Computed values

When intact adsorbed GaMe3 on clean (001)-oriented monoclinic HfO₂ surface (areal coverage of 0.95 per square nanometer) is calculated with r2SCAN on r2SCAN+rVV10 geometries (remark: the surface is metastable, as it has a lower form), the adsorbate-induced vacuum level shift relative to the adsorbate-free surface is -0.28 eV.